HSE06 hybrid DFT gives a nitrogen–gallium divacancy (Vac_N–Vac_Ga) in wurtzite GaN (charge -1, spin 1/2, about C1 symmetry) a net spin on all the Ga atoms of -0.01 electrons and a net spin on all the N atoms of 1.01 electrons.

PW6B95-D3(BJ)//ωB97X-D3(BJ) gives the gas-phase silylation GaF3 + Si2H6 → Ga(SiH3)F2 + SiH3F (remark: not checked against measurements) a reaction enthalpy at 298 K of -97.2 kJ/mol.

GGA-PBEsol predicts that the band of the O-H stretch of OH bonded to Ge (2 modes per cell) at the reacting site before the step O-H* + Hf(NMe2)4 → O-Hf(NMe2)3* + HNMe2 on Ge(100)-(2×1):H,OH (one of each per dimer, OH at the same end of every dimer in a row) (1.3 nm² cell) (remark: not checked against measurements; rough, from few k-points) has an infrared intensity (per cell, summed over both in-plane directions) of 90 km/mol.

GGA-PBEsol gives an adsorbed Ti atom on Si-terminated TiSi(110) (FeB type) (top atoms shifted to the lowest form found in the cut's own cell) (remark: the same calculation in r2SCAN missed its lab check on pure metals' adatoms; its lowest form is Ti on Si's site plus Si adatom; uses lower magnetic states in which it wasn't relaxed; this form of the face wouldn't be stable in equilibrium) a migration barrier (along [001]) of 1.26 eV, an activation energy of diffusion, formation plus migration (along [001], stoichiometric crystal at 300 °C) of 2.28 eV and a migration barrier counted from the lowest metastable state on its path (along [001]) of 1.01 eV.

transition-state theory on ωB97M-V//r2SCAN+rVV10 predicts that the reaction PH2(tBu) → C4H10P* + H* (by P-H scission, with the H going to the surface's N or O, opening one of the surface's Si-N bonds; PH2(tBu) = (tert-butyl)phosphine) on a-Si₂N₂O (NH₂: 1.7 nm⁻², OH: 3.4 nm⁻², NH: 3.4 nm⁻²) (1.18 nm² cell, gas at 10 Pa) (remark: r2SCAN+rVV10 missed its lab check on sticking probabilities; its edge-sharing tetrahedra may be unusually reactive; one patch of a glass that a learned potential made; the slab has a lower form) has a Arrhenius activation energy of the reaction from the adsorbed state (250 °C) of 1.93 eV, a log10 of the rate constant of the reaction from the adsorbed state in s⁻¹ (250 °C) of -7.1, a log10 of the reverse rate constant in s⁻¹ (250 °C) of -4.1 and a log10 of the forward rate per site in s⁻¹, ignoring the reverse reaction (250 °C) of -14.4.

LAK on r2SCAN geometries gives an In atom (bonded to 6 O; 3.54 Å from the defect) at an O vacancy holding two H (charge 0; as two H on metals; the missing O was bonded to 4 In and 1 Zn; nearest metals Zn at 1.7 Å, In at 2.4 Å, In at 2.6 Å, In at 2.7 Å and In at 2.7 Å) in amorphous indium zinc oxide with an atomic In:Zn ratio of 5:1 (remark: such values missed their lab check, which had only other elements; a learned potential made the glass) a quadrupole coupling C_Q of ¹¹⁵In of -213 MHz.

RPA on r2SCAN's orbitals gives an extra Cu atom in hydrogenated amorphous silicon carbonitride (SiCN:H) with 39% H (charge +1, mean over cells) (remark: not checked against measurements; the glass is a bond-switching model; from 1 of 4 cells) a change from r2SCAN in the barrier to migrate 10 Å from its lowest site of -0.06 eV.

optB88-vdW//rev-vdW-DF2 predicts that the reaction SiH3OC(CF3)(CHC(CF3)(O))* → SiH2OC(CF3)(CHC(CF3)(O))* + H* on Rh(211) (remark: not checked against measurements) has a reaction energy (each species adsorbed separately) of -1.10 eV.

transition-state theory with Eckart tunneling on PW6B95-D3(BJ)//ωB97X-D3(BJ) predicts that the gas-phase reaction HfCp2Cl2 + HOSiH2OSiH2OH → Hf(OSiH2OSiH2OH)CpCl2 + CpH (second reactant: a molecular model of a pair of neighbouring silanols; surface modeled: silica) (remark: not checked against measurements; a proton relay through the neighboring OH wasn't searched, and can be far lower) has a log10 of the rate constant in cm³ molecule⁻¹ s⁻¹ (100 °C, high-pressure limit) of -22.9, a log10 of the rate constant in cm³ molecule⁻¹ s⁻¹ (200 °C, high-pressure limit) of -21.7, a log10 of the rate constant in cm³ molecule⁻¹ s⁻¹ (300 °C, high-pressure limit) of -20.9 and a log10 of the rate constant in cm³ molecule⁻¹ s⁻¹ (400 °C, high-pressure limit) of -20.3.

r2SCAN+rVV10 predicts that the reaction Mo(MeCp)(CO)2(NO) → Mo(MeCp)(CO)(NO)* + CO (Mo(MeCp)(CO)2(NO) = dicarbonyl(methylcyclopentadienyl)(nitrosyl)molybdenum) on O-covered TiN(111) (1 ML O in the sites the next N layer would occupy), 1/3 of the O carrying H (0.93 nm² cell) has a Mo-O distance at the transition state (a bond that the reaction forms) of 2.57 Å, a Mo-C distance at the transition state (a bond that the reaction breaks) of 2.50 Å and a lower bound on the transition state's imaginary frequency of 79 cm-1.

r2SCAN+rVV10 on r2SCAN geometries predicts that an Ru atom inserted into amorphous InGaZnO₄ (charge +4, Fermi level at mid-gap, mean over cells' lowest sites) (remark: not checked against measurements; a learned potential made the glass) has a solution energy (against bulk Ru) of -0.91 eV and a solution energy (against a free Ru atom) of -7.58 eV.

ωB97M-V//ωB97X-D3(BJ) gives electron-impact ion-pair formation from gas-phase HfFCl₂ giving HfFCl⁺ and Cl⁻ (remark: not checked against measurements) a thermochemical threshold energy at 0 K of 9.16 eV.

LAK + defect scattering theory gives a substitutional Ge impurity at the Nb site in hexagonal NbSi₂ in P6₂22 (remark: not checked against measurements) a residual resistivity in the dilute limit (averaged over directions) of 65.6 μΩ cm per at.%.

PBEsol at r2SCAN's lattice predicts that an O–N defect pair (Oᵢ–N_Si) in Si-I (charge 0, C1 symmetry, local vibrational mode: the highest of 4, an asymmetric Si-O-Si stretch) has a harmonic wavenumber (64-site cell, one k-point) of 1040 cm-1.

PBE0-D3(BJ)//ωB97X-D3(BJ) predicts that Ga(CH₃)₃ + SiH₂Cl₂ → GaH(CH₃)₂ + SiHCl₂CH₃ (gas-phase ligand exchange) (remark: not checked against measurements) has an activation enthalpy at 298 K (from separated reactants, singlet path) of 69.5 kJ/mol.

PBE0-D3(BJ)//ωB97X-D3(BJ) predicts that the gas-phase dissociative electron attachment e⁻ + ZrCl2(OiPr) → ZrCl2 + OiPr⁻ (remark: not checked against measurements) has a thermochemical threshold energy at 0 K of 3.56 eV.

scalar-relativistic LDA predicts that an isolated pair of neutral Kr and Sb atoms (lowest electronic state found, relative to the separate atoms) (remark: not checked against measurements) has an interaction energy (0.7 Å apart) of 922.1 eV, an interaction energy (0.8 Å apart) of 561.2 eV, an interaction energy (0.9 Å apart) of 348.0 eV, an interaction energy (1 Å apart) of 224.0 eV, an interaction energy (1.1 Å apart) of 149.2 eV and an interaction energy (1.2 Å apart) of 101.7 eV.

r2SCAN+rVV10 gives the reaction Ru(EtCp)2 → C14H17Ru* + H* (by C-H scission; Ru(EtCp)2 = bis(ethylcyclopentadienyl)ruthenium) at a full inhibitor layer of butanethiol (bound by BuSH → C4H9S* + ½ H2; 5.7 per nm²), less one molecule per cell, on clean Ru(0001) surface (1.57 nm² cell) (remark: an unconfirmed saddle) a reacting C-H distance at the transition state of 1.62 Å, a reacting H-Ru distance at the transition state of 1.68 Å and a reacting C-Ru distance at the transition state of 2.33 Å.

r2SCAN meta-GGA gives Al at the coincidence interface of Cu(111) with Si-terminated 3C-SiC(111) (one solute atom per 0.72 nm², matched at 13:9 surface cells, rotated by 13.9°, SiC strained by -1.4% and -1.4%) (remark: not checked against measurements; an idealized interface, with no sites tried inside the SiC; the conductor would break within itself first) a free-surface segregation energy from a substitutional site in bulk Cu (negative if bound) (solute on the Cu fracture surface) of -0.17 eV.

PBEsol + Boltzmann transport with a constant mean free path predicts that orthorhombic Lu₇Te in Cmcm (r2SCAN structure, axes a < b < c) (remark: not checked against measurements; a lower, magnetic state may exist) has a transverse orbital magnetoresistance Δρ/ρ (averaged over three axes, with field times mean free path at 100 T nm) of 2.1 %, a transverse orbital magnetoresistance Δρ/ρ (averaged over three axes, with field times mean free path at 1000 T nm) of 57 %, a longitudinal orbital magnetoresistance Δρ/ρ (averaged over three axes, with field times mean free path at 100 T nm) of 0.76 % and a longitudinal orbital magnetoresistance Δρ/ρ (averaged over three axes, with field times mean free path at 1000 T nm) of 11 %.

PBE0-D3(BJ)/SMD//B3LYP-D4 gives the aqueous cleavage of the Ga-As bond of Ga(OH)2(H2O)-AsH2 (a cluster model of GaAs) by acid hydrolysis with H3O⁺ (6 further explicit waters, etchant at 1 mol/L, hydrolysis) (remark: this method missed its lab check; the metal has fewer neighbors than in many solids, so may react far more easily than its film; the metal may hold too few waters; ωB97M-V's barriers on metals are below measured ones) a Gibbs energy barrier at 25 °C (largest rise from the reactants or any minimum reached first) of 70.4 kJ/mol and a log10 of the Eyring rate per bond in s⁻¹ (25 °C, 1 mol/L of etchant) of 0.5.

HSE06 hybrid DFT predicts that a F–As defect pair (Fᵢ–As_Si) in quartz (SiO₂) in P3₂21 (charge -1, spin 1/2, about C1 symmetry, nucleus: O with 1 Si at 1.60 Å and 1 As at 1.84 Å, 1.84 Å from the atom with the most spin) (remark: this charge is never the stable one) has a net p spin on the atom (in its PAW sphere) of 0.104 electrons.

HSE06 on r2SCAN geometries predicts that a Ga atom (bonded to 4 O at 1.84 to 1.91 Å) in a-InGaZnO₄ at a low density of 5.53 g/cm³ (defect-free, quenched sample 8) (remark: such values missed their lab check; a learned potential made the glass) has a quadrupole coupling C_Q of ⁷¹Ga of 12.9 MHz.

GGA-PBEsol gives TiO₂ in the rutile structure with Al on 2 of the Ti sites and 1 O site left vacant in 16 formula units (lowest arrangement found, (101) film strained 50% of the way to the lattice of SnO2, space group P1) (remark: not checked against measurements; the rutile cell can't hold a distortion that may lower it; for one orientation of the dopants) a lowest zone-center optical phonon (47-atom cell, no LO-TO splitting) of 77 cm-1 and a highest zone-center optical phonon (47-atom cell, no LO-TO splitting) of 862 cm-1.

rev-vdW-DF2 gives a 2-atom platinum nucleus on the surface of monolayer MoS₂ (lowest form found, unreacted with the surface) (remark: the same calculation in r2SCAN+rVV10 missed its lab check) a binding energy per atom against isolated adatoms (positive if bound) of 0.15 eV, an energy to detach one atom as an isolated adatom of 0.30 eV and an energy per atom relative to the bulk metal of 2.67 eV.

PBEsol on r2SCAN+rVV10 geometries predicts that a freestanding (111)-oriented ZrO₂ thin film 3 cation layers thick, cut from the ferroelectric orthorhombic Pca2_1 phase (polar axis c, in-plane lattice relaxed, with areas as cut, bare, faces named by its polarization as cut) (remark: not checked against measurements; the film left that phase as it relaxed, and what it became depends on the search) has an excess energy per surface area (mean of both faces, relative to the crystal) of 0.956 J/m², an energy relative to the bulk monoclinic (P21/c) phase of 507.5 meV per cation and a vacuum level at the polarization's positive face minus that at its negative face of 0.00 eV.

ωB97M-V//ωB97X-D3(BJ) gives the GeHI⁺ + I dissociation pathway of isolated GeHI₂⁺ (remark: not checked against measurements) a dissociation energy at 0 K of 2.61 eV.

ωB97M-V//ωB97X-D3(BJ) gives CoCl(OH)⁻(g) → Co(OH)⁻(g) + Cl(g) (remark: not checked against measurements) a dissociation energy at 0 K of 5.23 eV.

r2SCAN meta-GGA gives Sc-doped wurtzite GaN with Sc on 33.3% of cation sites (stress-free, one quasi-random Ga32Sc16N48 cell, single domain) (remark: the same calculation in r2SCAN+rVV10 missed its lab check) a piezoelectric constant d33 of 11.6 pm/V, a piezoelectric constant d31 of -4.6 pm/V, a piezoelectric constant d15 of -3.0 pm/V and a piezoelectric constant d33,f of a clamped film (along c) of 6.94 pm/V.

ωB97M-V//ωB97X-D3(BJ) gives the reactant complex of the gas-phase protolysis NbI5 + N2H4 → Nb(NH2NH)I4 + HI (singlet) (remark: not checked against measurements) an enthalpy at 298 K relative to the separated reactants of -120.0 kJ/mol.

ωB97M-V//ωB97X-D3(BJ) gives dissociative electron attachment to gas-phase SbH₂(vinyl) yielding C₂H₃⁻ and neutral SbH₂ (remark: not checked against measurements) a thermochemical threshold energy at 0 K of 2.02 eV.

HSE06 hybrid DFT gives Mn in an interstitial position in rutile (TiO₂) (remark: a lower state may be missing; this method missed its lab check on levels) a zero phonon line (hole capture at charge +3) of 2.05 eV, a relaxation energy (hole capture at charge +3) of 1.40 eV, a mean phonon energy (hole capture at charge +3) of 67 meV, a lower bound on the Huang Rhys factor (hole capture at charge +3) of 20.8 and a classical barrier to nonradiative capture (hole capture at charge +3) of 0.08 eV.